Simulation summary

According to optB88-vdW//rev-vdW-DF2, the transfer of one acetylacetonate ligand from adsorbed Ru(acac)3 to the Ru(0001) surface to leave adsorbed Ru(acac)2 (acac: acetylacetonate) (remark: this method puts whole depositions too far uphill; an adsorbed state has a lower form, perhaps behind a barrier) has a ΔE_rxn (species adsorbed separately) of -1.63 eV.

According to optB88-vdW//rev-vdW-DF2, the reaction C2H2* → 2 CH* on Ir(111) precovered with 15.5 Zn per nm² (1.03 nm² cell) (remark: not checked against measurements) has a ΔE_rxn (species adsorbed separately) of 1.80 eV.

According to r2SCAN+rVV10//rev-vdW-DF2, the surface step Rh(C₂H₄)(acac)* → Rh(C₂H₄)* + acac* on the Rh(211) surface (acac: acetylacetonate) (remark: this method puts whole depositions too far uphill; the slab's lower magnetic state isn't used) has a ΔE_rxn (species adsorbed separately) of -0.29 eV.

At the HSE06-D3(BJ)//r2SCAN+rVV10 level, the reaction O-HfCl3* + O → O-HfOCl2* + Cl (ligand's substitution by a radical; following O-H* + HfCl4 → O-HfCl3* + HCl; the grafted Hf is bonded to one O and one OH of the surface) on α-cristobalite SiO2(101) with 4.9 single silanols per nm² (1.63 nm² cell) (remark: not checked against measurements) shows a reaction energy with both reactants and products at infinite separation of 0.30 eV.

According to r2SCAN+rVV10//rev-vdW-DF2, the elementary step CH₃O* + * → CH₃* + O* on C54-TiSi₂(111) with Si termination (remark: not checked against measurements) has a ΔE_rxn (species adsorbed separately) of -1.03 eV.

According to rev-vdW-DF2//r2SCAN+rVV10, the reaction Br* + H* → HBr (ligand's removal by adsorbed hydrogen; following HBr → Br* + H*) on bare Mo(110) surface (1.12 nm² slab cell) (remark: not checked against measurements) has a reaction energy including product desorption of 3.06 eV.

At the RPBE//rev-vdW-DF2 level, CH₃CHCH₂N(CH₃)CH₃(a) → CH₃N(CH₃)CH₂CHCH₂(a) + H(a) on the Al-terminated (001) face of θ-CuAl₂ (remark: not checked against measurements) shows a ΔE_rxn (species adsorbed separately) of 0.50 eV.

According to r2SCAN on r2SCAN+rVV10 geometries, the reaction Al-O + H2O → Al-OH + H-O of one molecule with one Al-O bond in Al₂SiO₅ in non-crystalline form (for one 1.87 Å Al–O linkage taken as typical, its attacked Al having 5 bonds to O and its outgoing O bridging 4 Al at 84°, 123° and 138° to the linkage) (remark: the same calculation in r2SCAN+rVV10 missed its lab check on reaction energies; a learned potential made the glass; other bonds change too; the search is unsure in glasses with a metal) has a reaction energy relative to the gas-phase molecule and the pristine glass (negative = exothermic) of 0.82 eV.

According to optB88-vdW//rev-vdW-DF2, the reaction acac* + HI* → Hacac* + I* on Co(0001) (Hacac: acetylacetone (enol), acac: acetylacetonate) (remark: not checked against measurements) has a ΔE_rxn (species adsorbed separately) of -1.37 eV.

According to r2SCAN+rVV10//rev-vdW-DF2, the cyclo[CH(SiCl)CHCHCHCH](a) → Cp(a) + SiCl(a) step on a TaSi₂(101̄2) slab with Si termination (remark: not checked against measurements) has a ΔE_rxn (species adsorbed separately) of -0.14 eV.

According to r2SCAN+rVV10, the reaction BH2* → BH* + H* (decomposition of an adsorbed fragment; the group's H moves to a surface Si atom that is three or more bonds from its site, and its B atom bonds to a surface Si atom that is two bonds from its site) at the two atoms of one dimer (Si-BH2 and Si-H) on otherwise clean Si(001)-2×1 with one Ge atom replacing the atom at the nearest equivalent top site not bonded to the site (2.36 nm² slab cell) (remark: not checked against measurements; a bare dimer is flat rather than buckled in some state; the surface rearranged as it relaxed) has a reaction energy, E(products) − E(reactants) of -0.61 eV and a reaction energy to the product, at the best site found of -0.78 eV.

At the r2SCAN+rVV10 level, the reaction H* + H* → H2(g) (recombinative desorption) at two bonded surface atoms (Ga-H and N-H) on otherwise clean GaN(10-10), with one In atom in the nearest like top site that isn't bonded to the site (1.32 nm² slab cell) (remark: not checked against measurements) shows a reaction energy including product desorption of 1.93 eV, an energy change of reaction up to the adsorbed products of 1.77 eV and an energy of desorption of the gaseous product of 0.16 eV.

At the optB88-vdW//r2SCAN+rVV10 level, the reaction [C4H11O3Si]* + Mo(CO)6 → [C4H11O3Si]Mo(CO)5* + CO at a full inhibitor layer of butyltrihydroxysilane (bound by Si(nBu)(OH)3 → SiC4H11O3* + ½ H2; 5.4 per nm²), less one molecule per cell, on bare W(110) surface (lateral cell area: 1.48 nm²) (remark: not checked against measurements; the reference layer relaxed to a lower form; the separated products may be too high) shows a reaction energy to the fully separated products, referenced to the separated reactants of 1.30 eV.

According to RPBE//rev-vdW-DF2, *CHCHCCH → *CHCHCC + *H over Cu(111) (remark: not checked against measurements) has a ΔE_rxn (species adsorbed separately) of 0.38 eV.

At the rev-vdW-DF2 on r2SCAN+rVV10 geometries level, the reaction Si-C + HF → Si-F + H-C of one molecule with one Si-C bond in H-free amorphous silicon oxycarbide with 9 at.% C (Si₄₂C₁₀O₆₄ model) (at one 1.98 Å bond picked for a low product, with the attacked Si bonded to 3 O and 1 C, and the leaving C to 4 Si at angles of 108°, 108° and 120° to the bond) (remark: the same calculation in r2SCAN+rVV10 missed its lab check on reaction energies; the glass is a bond-switching model) shows a reaction energy relative to the gas-phase molecule and the pristine glass (negative = exothermic) of -2.15 eV.

According to RPBE//rev-vdW-DF2, the reaction Co(iPr-amd)2* + H* → Co(iPr-amd)* + HiPr-amd* on Co/Si-terminated CoSi(100) (HiPr-amd: N,N'-diisopropylacetamidine, iPr-amd: N,N'-diisopropylacetamidinate) (remark: this method puts whole depositions too far uphill; close to its periodic image, so may depend on the cell's size) has a ΔE_rxn (species adsorbed separately) of -0.90 eV.